First-principles data

Q: What does r²SCAN give for the (110) surface plane of tetragonal Ca4YIn5 [P4/mmm, tetragonal] (10.7 Å film) (remark: doubtful)?
A: The density of states within about 0.2 eV of the Fermi level is 0.619 states/eV per atom.

Q: What does GGA-PBEsol give for the (0001) surface plane of rhombohedral CoNi2Al4 [R-3m, rhombohedral] (19.4 Å film)?
A: The density of states within about 0.2 eV of the Fermi level is 0.225 states/eV per atom.

Task: estimate the HSE12+SOC result for the (0001) surface plane of rhombohedral Rh3Al4 [R-3m, rhombohedral] (13.4 Å film).
Answer: density of states within about 0.2 eV of the Fermi level 0.372 states/eV per atom

Q: What does r2SCAN+SOC give for the (10-10) surface plane of hexagonal Y3PtPd2In3 [P-62m, hexagonal] (6.6 Å film) (remark: doubtful)?
A: The density of states within about 0.2 eV of the Fermi level is 0.757 states/eV per atom.